{"compound": "Ba2Pt4Cu5Au", "space_group": "Cmmm", "method": "r²SCAN", "ΔE_f [eV atom⁻¹]": -0.35}
{"compound": "Au4Ag3In2", "space_group": "C2/m", "method": "rev-vdW-DF2", "remark": "doubtful: it includes the strain energy of another functional's geometry", "ΔE_f [eV atom⁻¹]": -0.11}
{"compound": "Cu2SiGeO6", "space_group": "Pmm2", "method": "MACE-MPA-0 (machine-learned potential)", "remark": "doubtful: it includes the strain energy of another functional's geometry", "ΔE_f [eV atom⁻¹]": -1.63}
{"compound": "ordered InSe0.5S0.5", "space_group": "No. 31", "system": "ultrathin sheet, 1 monolayer", "method": "rVV10", "ΔE_f [eV atom⁻¹]": -0.48}
{"compound": "Al5N3As2", "space_group": "No. 5", "method": "r²SCAN+D3(BJ)", "remark": "doubtful: it includes the strain energy of another functional's geometry", "ΔE_f [eV atom⁻¹]": -0.95}
{"compound": "InGa3Te2S2", "space_group": "Pm", "method": "r²SCAN", "remark": "doubtful: it includes the strain energy of another functional's geometry", "ΔE_f [eV atom⁻¹]": -0.48}
{"compound": "ScNbSi", "space_group": "I4/mmm", "method": "GGA-PBEsol", "ΔE_f [eV atom⁻¹]": -0.67}
{"compound": "Ga5Sb3Se3", "space_group": "No. 25", "method": "MS0", "remark": "doubtful: it includes the strain energy of another functional's geometry", "ΔE_f [eV atom⁻¹]": -0.31}